Computed values

| Formula | Case | Method | Remark | Ea from the adsorbed reactant [eV] |
|---|---|---|---|---|
| reaction Al(hfac)(CH3)* → Al(CH3)* + hfac* on Ru(0001) | hfac: hexafluoroacetylacetonate | rev-vdW-DF2 | this method missed its lab check | 1.18 |